Calculated properties

Calculations on 2H-tungsten disulfide with GFN1-xTB (tight binding) (remark: doubtful: it relaxed to a cell whose proportions differ from the given one's by over 8%) yield an energy relative to the R-3m structure of -265.3 meV/atom.
With BLYP, we obtain for strontium indium aluminum arsenide (SrInAl2As) (space group P3m1) a density of states within about 0.2 eV of the Fermi level of 0.443 states/eV per atom.
Calculations on the Ir-Co compound IrCo (space group R-3m) with DFT (PBEsol) yield a volume of 12.4 Å³/atom.
With DFT (PBE), we obtain for ordered HgSe0.5Te0.5 (space group P3m1) a density of 7.440 g/cm³, a mean distance to the nearest neighbour of 2.759 Å, a lattice constant a of 4.572 Å, a lattice constant c of 7.493 Å and a mean distance from the Hg site to its 4 nearest neighbours of 2.805 Å.
With mBJ, we obtain for ordered AgMg0.5Hg0.5AsS3 (space group P1) a hole mass (harmonic mean over directions) of 1.323 m_e.
With HSE06 hybrid DFT, we obtain for ZrSiC2 (space group P3m1) a computed smallest direct gap of 1.361 eV.
Calculations on ordered Sn0.5Si0.5O2 (space group Cmmm) with DFT (PBEsol) yield a lattice constant a of 6.275 Å, a lattice constant b of 6.437 Å, a lattice constant c of 2.956 Å, a density of 5.862 g/cm³, a mean distance to the nearest neighbour of 1.839 Å and a shortest distance from Sn to its first shell of neighbours of 2.020 Å.
Calculations on CSiO4 (space group F-43m) with DFT (PBEsol) yield a Poisson's ratio (Hill average) of 0.330, a longitudinal speed of sound in a polycrystal of 11.38 km/s, a transverse speed of sound in a polycrystal of 5.735 km/s and an elastic Debye temperature of 806.4 K.
Calculations on cubic Na3PSe4 (space group I-43m) with DFT (PBEsol) (remark: doubtful) yield a mean electronic relative permittivity of 5.273 and a long-wavelength refractive index (mean over directions) of 2.296.
Calculations on ordered MoS1.5Te0.5 (space group P3m1) (+0.75% uniaxial strain along [0001]) with GW (G₀W₀@PBE) yield a computed band gap of 0.82 eV.
With DFT (PBE), we obtain for sinoite (disilicon dinitride oxide) (+2% uniaxial strain along [010]) an energy relative to the unstrained cell of 3.226 meV/atom and a uniaxial stress, positive in tension of 4.461 GPa.
With DFT (PBEsol), we obtain for MgCdZnO3 (space group P3m1) (-1% biaxial strain in the (11-20) plane) a lowest optical phonon at the zone centre (negative if imaginary) of 105.7 cm⁻¹.
Calculations on hafnium disulfide (space group P-3m1) (on the lattice of HfSe2) with r2SCAN+D3(BJ) yield a mean electron mass of 0.76 m_e.
Calculations on Pt3NiGe2Si2 (space group Pm) (+1.6% biaxial strain in the (010) plane) with DFT (PBE) yield a lattice constant a of 5.719 Å, a lattice constant b of 3.538 Å, a lattice constant c of 6.150 Å, a density of 11.28 g/cm³, a mean distance to the nearest neighbour of 2.421 Å and a shortest distance from Ge to its first shell of neighbours of 2.451 Å.
Calculations on a free-standing 2D crystal of mercury chromium oxide (Hg2CrO4) with AM05 (remark: doubtful: it relaxed to a cell whose proportions differ from the given one's by over 8%) yield an electron affinity of 5.48 eV.
With DFT (PBEsol), we obtain for ZrHf3Si4 (space group Pmm2) (on the lattice of ZrTa3Si4) a computed band gap of 0.00 eV.
Calculations on ordered Sn0.25Ge0.75 (space group P-4m2) (+2% uniaxial strain along [110], other dimensions held) with DFT (PBEsol) yield a mean distance to the nearest neighbour of 2.542 Å, a shortest distance from Sn to its first shell of neighbours of 2.631 Å and a longest distance from Sn to its first shell of neighbours of 2.631 Å.
Calculations on ordered Hf0.5Ti0.5O2 (space group C2/m) (C2/m order with 75% unlike pairs) with DFT (PBE) yield an energy relative to the C2/m order with 25% unlike pairs of -17.51 meV/atom.
Calculations on a free-standing 2D crystal of GeCrTe3 (+3.2% biaxial strain in its plane) with rSCAN yield a net moment of 0.60 μB/atom.
Calculations on ordered Ge0.125Si0.875 (space group P-43m) (-1.2% biaxial strain in the (001) plane) with PET-MAD-S 1.6 (machine-learned potential) yield a volume of 20.2 Å³/atom.
With rSCAN, we obtain for the Au-Cu-Sn-Bi compound AuCuSnBi (space group P3m1) a density of states within about 0.2 eV of the Fermi level of 0.424 states/eV per atom.
With PBE+D3(BJ), we obtain for GaSbI (space group P-3m1) a volume of 28.9 Å³/atom.
With DFT (PBE), we obtain for Sc3InN4 (space group P-43m) (+0.5% biaxial strain in the (111) plane) a mean electron mass of 0.32 m_e.
With rVV10, we obtain for CoGe (space group P-3m1) a net moment of 0.68 μB/atom.
With DFT (PBE), we obtain for the Ag-Cu-Co compound AgCu2Co (space group P-6m2) (on the lattice of AgCu2Al) a density of states within about 0.2 eV of the Fermi level of 0.746 states/eV per atom, a mean Fermi velocity of 3.890 10⁵ m/s, a spin polarisation near the Fermi level of -54.55 % and a largest spin moment on one atom of 1.746 μB.
With DFT (PBE), we obtain for CuAu-ordered GaAs0.5Sb0.5 (remark: doubtful) a shear modulus (Hill average) of 28.93 GPa, a Young's modulus (Hill average) of 73.40 GPa, an elastic constant C11 of 90.72 GPa, an elastic constant C12 of 30.67 GPa, an elastic constant C13 of 37.00 GPa and an elastic constant C33 of 84.51 GPa.
Calculations on ZrMoPtSe6 (space group R3) with rev-vdW-DF2 yield a volume of 22.7 Å³/atom.
Calculations on a free-standing 2D crystal of gallium selenide (+1.5% uniaxial strain in its plane, at right angles to a shortest lattice vector) with HSE06@PBE yield a computed smallest direct gap of 2.525 eV.
Calculations on NaMnF3 (space group Pm-3m) with DFT (PBEsol) yield a largest spin moment on one atom of 4.046 μB and a highest zone-centre vibration of the computed cell of 520.4 cm⁻¹.
As measured, unstrained Nb2O5 (B, C2/c) has a refractive index of 2.64 (at 632.8 nm). With DFT (PBEsol), we obtain for niobium pentoxide (space group Pbam) (+1% uniaxial strain along [010], other dimensions held) a lowest optical phonon at the zone centre (negative if imaginary) of 47.13 cm⁻¹, a mean electronic relative permittivity of 4.395 and a long-wavelength refractive index (mean over directions) of 2.096.
Calculations on GeSiO4 (space group P21) with rSCAN yield a computed band gap of 4.99 eV.
With r2SCAN meta-GGA, we obtain for In2GaP3 (space group P3m1) a density of 4.540 g/cm³, a mean distance to the nearest neighbour of 2.456 Å, a lattice constant a of 4.069 Å, a lattice constant c of 10.01 Å and a mean distance from the P site to its 4 nearest neighbours of 2.496 Å.